When AlPd23Sn8 (P4/mmm) is calculated with DFT (r2SCAN), the calculated energy separation between the highest filled and lowest empty states is 0.000 eV.

When CdIn4Sb4Se (Cm) is calculated with BEEF-vdW, the calculated energy separation between the highest filled and lowest empty states is 0.000 eV.

We ran hybrid DFT (HSE06) on a substitutional Al impurity at the Zn site (Al<sub>Zn</sub>) (site 1 of 3) in Mg3 S4 Se2 Zn3 (Cm) (x_Al = 11.1%) and found that its calculated energy separation between the highest filled and lowest empty states is 0.000 eV.

When In substituting for Se in plumboselite (Pb3SeO5) (Cmc21) (1 in 4) is calculated with DD-r2SCANH, the calculated energy separation between the highest filled and lowest empty states is 1.927 eV, the net spin magnetisation per cell is 1 μ_B and the maximum local spin moment is 0.343 μ_B.

We ran GW (G0W0@r2SCAN) on a substitutional Sb impurity at the Si site (Sb<sub>Si</sub>) in Al2 Ca1 O6 Si1 (Cc) (1 out of 4) and found that its calculated energy separation between the highest filled and lowest empty states is 2.661 eV.

We ran B3PW91 on a substitutional Zn impurity at the In site (Zn<sub>In</sub>) in delafossite AgInO<sub>2</sub> (R-3m) (1 out of 7) and found that its calculated energy separation between the highest filled and lowest empty states is 0.000 eV.

We ran hybrid DFT (HSE06) on a neutral H monovacancy (V<sub>H</sub>) (site 4 of 4) in F1 H4 Mn1 O5 P1 (P-1) (24-atom simulation cell) and found that its calculated energy separation between the highest filled and lowest empty states is 2.283 eV, its net spin magnetisation per cell is 9 μ_B and its maximum local spin moment is 4.441 μ_B.

We ran WC on the lutetium palladium arsenide LuPdAs (P31m) and found that its calculated energy separation between the highest filled and lowest empty states is 0.000 eV.

We ran hybrid DFT (HSE06) on Br substituting for W in hexagonal WSi2 (P6222) (1 in 9) and found that its calculated energy separation between the highest filled and lowest empty states is 0.000 eV.

We ran TM on a neutral As monovacancy (V<sub>As</sub>) (site 6 of 6) in As6 Ga1 In6 P1 (Imm2) (28-atom simulation cell) and found that its calculated energy separation between the highest filled and lowest empty states is 0.000 eV.

When a substitutional Pd impurity at the Si site (Pd<sub>Si</sub>) in S2 Si1 (P2<sub>1</sub>/c) (1 out of 12) is calculated with HSE06+D3(BJ), the calculated energy separation between the highest filled and lowest empty states is 1.619 eV.

When a substitutional Br impurity at the O site (Br<sub>O</sub>) in Ge1 Ni2 O4 (Fd-3m) (1 out of 16) is calculated with r2SCAN+rVV10, the calculated energy separation between the highest filled and lowest empty states is 0.000 eV.

When a neutral F interstitial in H2CuSeO5 (P-1) (36-atom cell) is calculated with hybrid DFT (HSE06), the calculated energy separation between the highest filled and lowest empty states is 1.518 eV, the net spin magnetisation per cell is 3 μ_B and the maximum local spin moment is 0.815 μ_B.

When a substitutional Zn impurity at the Cu site (Zn<sub>Cu</sub>) (site 2 of 3) in Ag3 Cu3 P2 S8 (P1) (1 out of 6) is calculated with GW (G0W0@r2SCAN), the calculated energy separation between the highest filled and lowest empty states is 0.720 eV.

When a substitutional In impurity at the Al site (In<sub>Al</sub>) (next to 1 N) in Al1 Ga2 N1 P2 (P3m1) (x_In = 25%) is calculated with SCAN, the calculated energy separation between the highest filled and lowest empty states is 0.000 eV.

We ran DFT (PBEsol) on a neutral Sb monovacancy (V<sub>Sb</sub>) (next to 1 Al and 3 In) in ordered In<sub>0.5</sub>Al<sub>0.5</sub>Sb (R3m) (32-atom simulation cell) and found that its calculated energy separation between the highest filled and lowest empty states is 0.000 eV.

We ran hybrid DFT (HSE06) on a substitutional Br impurity at the Se site (Br<sub>Se</sub>) in In1 Sb1 Se2 (R-3m) (1 out of 14) and found that its calculated energy separation between the highest filled and lowest empty states is 0.000 eV.

We ran HSEsol on a substitutional Se impurity at the Br site (Se<sub>Br</sub>) in Br1 H1 I1 Y1 (P6<sub>3</sub>mc) (1 out of 8) and found that its calculated energy separation between the highest filled and lowest empty states is 0.361 eV.

We ran DFT (PBEsol) on a 2D form of S2 Se3 Te1 Zr3 and found that its calculated energy separation between the highest filled and lowest empty states is 0.000 eV.

When ordered In<sub>0.5</sub>Ga<sub>0.5</sub>As (R3) is calculated with HSE03, the calculated energy separation between the highest filled and lowest empty states is 0.046 eV.

When a substitutional Ba impurity at the La site (Ba<sub>La</sub>) in orthorhombic perovskite LaGaO<sub>3</sub> (1 out of 8) is calculated with RS-DDH (remark: doubtful: the run may have ended in a false, metastable or unconverged electronic or spin state), the calculated energy separation between the highest filled and lowest empty states is 0.000 eV and the maximum local spin moment is 0.089 μ_B.

We ran HSE06+D3(BJ) on Ru substituting for Mo in 2H-MoSe2 (P63/mmc) (1 in 8) and found that its calculated energy separation between the highest filled and lowest empty states is 0.000 eV, its net spin magnetisation per cell is 2 μ_B and its maximum local spin moment is 0.806 μ_B.

We ran hybrid DFT (HSE06) on In3 N2 P1 (R3) and found that its calculated energy separation between the highest filled and lowest empty states is 0.062 eV.

When a neutral Hg monovacancy (V<sub>Hg</sub>) in barium mercury antimonide Ba<sub>2</sub>HgSb<sub>2</sub> (Cmc2<sub>1</sub>) (30-atom simulation cell) is calculated with DFT (PBEsol), the calculated energy separation between the highest filled and lowest empty states is 0.000 eV.